{"formula": "LuCu3Fe4O12", "sg": "Im-3", "xc": "r²SCAN", "T_N [K]": 613, "mean-field transition temperature T_MF [K]": 850, "Curie–Weiss temperature [K]": -888, "width of the magnon spectrum [meV]": 101, "maximum magnon velocity [km/s]": 31}